Calculated properties

We ran r2SCAN on BaBiO(AsO4) (P-1) and found that its mean Bader charge (Ba) is 1.66 e, its mean Bader charge (Bi) is 1.94 e, its mean Bader charge (As) is 2.79 e and its mean Bader charge (O) is -1.28 e.
When AuTiS2 (R-3m) is calculated with r2SCAN, the absorption of a small sphere in water (400 to 700 nm) is 16 μm²/μm³ and the absorption of a small sphere in water (700 to 1350 nm) is 9.0 μm²/μm³.